tetragonal AlKTe2 in I4/mcm
functional: HSE06@PBE
calculated band gap: 2.35 eV

Zr3Te4S2, 2D slab
functional: GGA-PBEsol
remark: doubtful: the cell and its end members may not have kept one structure
mixing enthalpy ΔH_mix with respect to ZrTe2 and ZrS2 in the same 2D structure: 9.598 meV per atom